Computed values

Crystal  Case  Theory  Remark  Nuclear quadrupole interaction constant C_Q(¹¹⁵In) [MHz]  η<sub>Q</sub>
am-InGaZnO<sub>4</sub>  In atom (bonded to 5 O; 4.00 Å from the defect) at an O vacancy holding two H (charge 0; as two H on metals; the missing O was bonded to 1 In and 2 Ga; nearest metals Ga at 2.0 Å, Ga at 2.0 Å, In at 2.4 Å, Zn at 2.9 Å and Zn at 3.0 Å)  DFT (r2SCAN)  such values missed their lab check, which had only other elements; a learned potential made the glass; the sign means little, as η is near 1  -182  0.95